DFT results

Calculations on a vacuum-separated HfO₂ (110) slab containing 8 cation planes and constructed from the non-centrosymmetric orthorhombic structure (space group Pca2_1) (polar axis ∥ c, double-sided H₂O adsorption at 4 per 36 Å² per face) with one-shot HSE06 on r2SCAN+rVV10 orbitals and geometries (remark: the same calculation in r2SCAN+rVV10 missed its lab check) yield a surface energy (mean of both faces, relative to the crystal and free H2O at 0 K) of -0.49 J/m² and an energy change from the bare film (per H2O taken up, negative if favorable) of -1.233 eV.

Calculations on a free-standing (101) slab of tetragonal (P42/nmc) Hf₀.₅Zr₀.₅O₂ with 5 cation layers (indexed using lattice parameters 3.6, 3.6 and 5.2 Å, alternating planes of hafnium and zirconium, uptake of 1 H₂O per 45 Å² cell on each face) with r2SCAN+rVV10 (remark: this method missed its lab check) yield a surface energy (mean of both faces, relative to the crystal and free H2O at 0 K) of 0.86 J/m² and an energy change from the bare film (per H2O taken up, negative if favorable) of -1.810 eV.

With HSE06 on r2SCAN+rVV10 geometries, we obtain for a free-standing (010) slab of monoclinic (P21/c) ZrO₂ with 6 cation layers (1×2 in-plane supercell, unpassivated) (remark: not checked against measurements) a surface energy (mean of both faces) of 1.29 J/m², an energy relative to the bulk monoclinic (P21/c) phase of 361.0 meV per cation and a magnitude of the difference between its faces' vacuum levels of 0.00 eV.

With one-shot HSE06 on r2SCAN+rVV10 orbitals and geometries, we obtain for a free-standing (001) film of 3 cation layers cut from α-PbO2-type (Pbcn) TiO2 (indexed on a 4.5 × 5.5 × 4.9 Å cell, bare) (remark: not checked against measurements) a surface energy (mean of both faces) of 1.31 J/m².

Calculations on a free-standing (0001) film of 10 cation layers cut from α (corundum, R-3c) Ga2O3 (indexed on a 5.0 × 5.0 × 13.4 Å cell, bare) with one-shot HSE06 on r2SCAN+rVV10 orbitals and geometries (remark: not checked against measurements) yield a surface energy (mean of both faces) of 1.07 J/m², an energy relative to the bulk β (C2/m) phase of 216.0 meV per cation and an energy of the crystal that it was cut from relative to the bulk β (C2/m) phase of 72.4 meV per cation.

With r2SCAN+rVV10, we obtain for a free-standing (10-11) film of 6 cation layers cut from hexagonal (P-3m1) La2O3 (Miller indices referred to a 3.9 × 3.9 × 6.1 Å cell, clean surface) (remark: not checked against measurements) a surface energy (mean of both faces) of 1.50 J/m², an energy relative to the bulk hexagonal (P-3m1) phase of 425.3 meV per cation and a magnitude of the difference between its faces' vacuum levels of 0.01 eV.

Calculations on a free-standing fluorite (Fm-3m) CeO₂(111) slab with 6 cation layers (unpassivated) with r2SCAN+rVV10 (remark: not checked against measurements) yield a surface energy (mean of both faces) of 1.06 J/m², an energy relative to the bulk cubic (fluorite, Fm-3m) phase of 280.1 meV per cation and a magnitude of the difference between its faces' vacuum levels of 0.00 eV.

With RPBE on rescaled PBEsol geometries, we obtain for the (9 9 -1) free surface of cubic Cu (#225) (non-reconstructed, misoriented from the (110) plane) (remark: not checked against measurements) a surface energy of 1.29 J/m².

Calculations on a freestanding (101)-oriented rutile SnO₂ (P42/mnm) film 10 cation layers thick (unpassivated) with PBEsol on r2SCAN+rVV10 geometries (remark: not checked against measurements) yield a surface energy (mean of both faces) of 1.55 J/m², an energy relative to the bulk rutile (P42/mnm) phase of 263.8 meV per cation and a magnitude of the difference between its faces' vacuum levels of 0.00 eV.

With r2SCAN+rVV10//rev-vdW-DF2, we obtain for a (10-11) slab of hexagonal Pd₂Si (#189) (outer planes as cut: Pd/Pd/Si/PdSi at depths of 0.0/0.5/0.7/1.2 Å) (remark: not checked against measurements) a surface energy (at mid-range chemical potentials) of 1.88 J/m².

Calculations on a free-standing (001) film of 6 cation layers cut from rutile (P42/mnm) GeO2 (bare) with LDA on r2SCAN+rVV10 geometries (remark: not checked against measurements) yield a surface energy (mean of both faces) of 2.43 J/m², an energy relative to the bulk rutile (P42/mnm) phase of 980.6 meV per cation and a magnitude of the difference between its faces' vacuum levels of 0.00 eV.